Formula; Space group; Case; Theory; Net spin on the atom (in its Voronoi cell) [electrons]
monoclinic HfO2; P21/c; Si on Hf's site next to W on Hf's site, charge +1, spin 1/2, about C1 symmetry, nucleus: Hf with 7 O at 2.07 to 2.24 Å, 3.47 Å from the atom with the most spin; DD-PBE0 on HSE06 geometries; 0.004